DFT results

r2SCAN+U run on InMoO4 in P21/c finished: magnetisation μ0M = 0.16 T